First-principles data

zirconium vanadium gallium nitride ZrV5Ga2N2 (Amm2, #38)
functional: r2SCAN+SOC
electronic density of states near the Fermi level (within about 0.2 eV): 0.748 states/eV per atom

magnesium potassium indium sulfide Mg2KInS4 (I-42m, #121), in the Mg2AgInS4 lattice
functional: r2SCAN
lowest q = 0 optical phonon frequency ν_opt (minus sign if imaginary): 43.48 cm-1
mean high-frequency relative permittivity: 3.996
directionally averaged long-wavelength refractive index: 1.999
birefringence (ne − no): 0.086